According to r2SCAN shifted to the HSE06 gap, Ca2AlSbO6 [No. 14] has a n(589 nm) at 22° from c of 1.88, a refractive index n along [010] at λ = 589 nm of 1.88 and a principal refractive index at 589 nm (13° from a) of 1.89.
At the r2SCAN+rVV10 shifted to the HSE06 gap level, K2Np3SnS8 [No. 160] shows a refractive index extrapolated to infinite wavelength of 2.35, a high-frequency dielectric constant of 5.51, a n at 589 nm of 2.77, a birefringence in the long-wavelength limit of 0.226, a birefringence at a wavelength of 589 nm of 0.567 and a lowest photon energy with direct absorption coefficient α_dir ≥ 1 μm⁻¹ of 1.99 eV.
According to r2SCAN meta-GGA, BaRh2Zn3 [Cmcm] has a formation energy per atom of -0.43 eV atom⁻¹.
At the r2SCAN+rVV10 level, BaAg2SiTe2S2 [No. 5] shows a stiffness matrix element C44 of 16.3 GPa, a stiffness matrix element C55 of 13.8 GPa, a stiffness matrix element C66 of 17.1 GPa, a stiffness matrix element C15 of -10.9 GPa, a stiffness matrix element C25 of -4.4 GPa and a stiffness matrix element C35 of -14.7 GPa.
According to r2SCAN meta-GGA, Ag2FeGeS4 [No. 82] has an average spin moment per Fe atom including induced moments of 4 μ_B.
At the r2SCAN meta-GGA level, Hf6IrSb2 [P-62m] shows a n(Hf 5d) per atom summed over filled states of 3.1, a Hf 5d-band center vs. EF (occupied states) of -2.12 eV, a n(Ir 5d) per atom summed over filled states of 7.8, an Ir 5d-band center vs. EF (occupied states) of -3.60 eV, a n(Sb 5s) per atom summed over filled states of 1.4 and a Sb 5s-band center vs. EF (occupied states) of -10.59 eV.
According to r2SCAN meta-GGA, BaNb2O6 (barium metaniobate) [No. 51] has a magnitude of the Nb quadrupole coupling constant of 60.8 MHz and a maximum niobium nuclear quadrupole resonance (NQR) frequency of 10.1 MHz.
At the r2SCAN+rVV10 level, CrNbS5 [P21/m] shows a n(Cr 3d) per atom summed over filled states of 4.7, a Cr 3d-band center vs. EF (occupied states) of -2.28 eV, a n(Nb 4d) per atom summed over filled states of 3.9, a n(S 3p) per atom summed over filled states of 4.4 and a S 3p-band center vs. EF (occupied states) of -3.64 eV.
According to r2SCAN meta-GGA, TiRh4 [No. 87] has a n(Ti 3d) per atom summed over filled states of 2.7, a Ti 3d-band center vs. EF (occupied states) of -2.48 eV, a n(Rh 4d) per atom summed over filled states of 8.2 and a Rh 4d-band center vs. EF (occupied states) of -2.97 eV.
At the r2SCAN meta-GGA level, K3Mg2F7 [No. 139] shows a mean Bader basin volume V_Bader of K of 18.1 Å^3, a mean Bader basin volume V_Bader of Mg of 4.4 Å^3 and a mean Bader basin volume V_Bader of F of 14.7 Å^3.
According to r2SCAN+U+rVV10, AgMn3I8 [No. 12] has a magnetic moment of 1.17 μB per atom.
At the r2SCAN meta-GGA level, YbRuRhGe2 [No. 119] shows a Re(ε) at 633 nm of 2.2 and an imaginary part of the dielectric function at 633 nm of 17.
At the r2SCAN+rVV10 level, Ba8PdGa2 [C2/m] shows a worst-axis resistivity scaling figure of merit ρ0 × λ of 144 ×10⁻¹⁶ Ω m² and a transport spin polarisation of 3 %.
According to r2SCAN+rVV10, BaZrH2Cl8 [No. 2] has an electron effective mass of 2.40 m₀.
At the r2SCAN+rVV10 level, Ta10TeSe3 [No. 99] shows a n(Se 4p) per atom summed over filled states of 4.4 and a Se 4p-band center vs. EF (occupied states) of -4.99 eV.
At the r2SCAN meta-GGA level, NH4AlBP2O8(OH) [P21/c] shows a conduction-band effective mass at 5° from [10−1] of 0.56 m₀ and an electron effective mass perpendicular to that direction of 0.60 m₀.
At the r2SCAN+U level, BiGa2CrO6 [No. 15] shows a DOS effective mass md* of the conduction band of 4.1 m₀, an electron effective density of states (Nc) at room temperature of 2.1e+20 cm^-3, an energy separation to the next conduction band of the same spin of 0.51 eV, an effective hole mass of 6.9 m₀, a mdh* of 11 m₀ and an effective valence band density of states (300 K) of 8.5e+20 cm^-3.
According to r2SCAN meta-GGA, Sc6Pd5Zn [Cmmm] has a mean Bader basin volume V_Bader of Sc of 11.1 Å^3, a mean Bader basin volume V_Bader of Pd of 25.5 Å^3 and a mean Bader basin volume V_Bader of Zn of 21.5 Å^3.
According to r2SCAN meta-GGA, K2Ag [No. 191] has a L* of 81, an a* value of -3, a b* value of 4 and a C* (CIELAB color) of 5.
At the r2SCAN meta-GGA level, MoMnRh2 [No. 139] shows a worst-axis resistivity scaling figure of merit ρ0 × λ of 12.8 ×10⁻¹⁶ Ω m².
At the r2SCAN meta-GGA level, HfMnAu4 [No. 123] shows a shear modulus of 44.8 GPa, a Young's modulus of 122 GPa, a ν of 0.36, a density of 16 g cm⁻³, a bulk modulus (K) of 148 GPa and a universal anisotropy factor AU of 2.8.
According to r2SCAN+rVV10, Rb2TlAlCl6 [No. 14] has an electric field gradient Vzz at Rb of -2.12 ×10²¹ V/m², a η of the EFG at Rb of 0.25, a magnitude of the Rb quadrupole coupling constant of 6.84 MHz, a maximum rubidium nuclear quadrupole resonance (NQR) frequency of 3.46 MHz, an electric field gradient Vzz at Tl of 1.80 ×10²¹ V/m² and a η of the EFG at Tl of 0.44.
At the r2SCAN meta-GGA level, FrZnF3 [No. 221] shows a Zn–F nearest-neighbor distance of 2.14 Å and a Fr–F nearest-neighbor distance of 3.02 Å.
According to r2SCAN meta-GGA, Ti5BSb3 [No. 193] has an electric field gradient Vzz at B of 0.54 ×10²¹ V/m², a η of the EFG at B of 0.00, a magnitude of the B quadrupole coupling constant of 0.532 MHz, a maximum boron nuclear quadrupole resonance (NQR) frequency of 0.266 MHz, an electric field gradient Vzz at Sb of -16.0 ×10²¹ V/m² and a η of the EFG at Sb of 0.59.
According to r2SCAN+rVV10, C8H8Cl2CuNO2 [No. 2] has a hole mass mh at 11 degrees from [10−1] of 36 m₀.
According to r2SCAN+U, AcNiReO6 [No. 149] has a hull distance of 40 meV per atom, a density of 7.56 g cm⁻³ and a SOC-corrected formation energy of -2.305 eV atom⁻¹.
According to r2SCAN meta-GGA, Cu18Ga [R-3] has a Cu 3d partial density of states at the Fermi level per eV per Cu atom of 0.10, a Ga 4s partial density of states at the Fermi level per eV per Ga atom of 0.11 and a Ga 4p partial density of states at the Fermi level per eV per Ga atom of 0.50.
According to r2SCAN meta-GGA, Ca2In17 [No. 166] has a mean Bader basin volume V_Bader of Ca of 16.2 Å^3 and a mean Bader basin volume V_Bader of In of 28.3 Å^3.
According to r2SCAN meta-GGA, Ra2LuReO6 [No. 225] has a n(O 2p) per atom summed over filled states of 5.1 and an O 2p-band center vs. EF (occupied states) of -4.21 eV.
At the r2SCAN+rVV10 level, HfP2O6Cl2 [P-3m1] shows a me* in the ab plane of 0.77 m₀.
At the r2SCAN meta-GGA level, K3CaIrO6 [No. 167] shows a Curie point of 89 K, a molecular-field ordering temperature of 124 K, a θCW of 124 K and a bandwidth of the spin-wave dispersion of 63 meV.
According to GW (G0W0 from r2SCAN), double perovskite La2MgPtO6 has a calculated direct band gap of 4.21 eV, a renormalisation factor Z at the valence-band maximum of 0.77, a quasiparticle weight at the conduction band minimum of 0.79, a calculated band gap with SOC of 4.11 eV and a calculated minimum direct band gap with spin-orbit coupling of 4.11 eV.